First-principles data

RuAl2Si (R3m) by r2SCAN -> D_calc 5.01 g/cm³, energy above the lowest-energy combination of other phases 198 meV per atom, cohesive energy 4.92 eV atom⁻¹, density of states at the Fermi level 0.50 per eV per atom
Sc2Co3Si5 (C2/c) by r2SCAN (remark: the magnetic order is undecided) -> net magnetization 0.00 Bohr magnetons per atom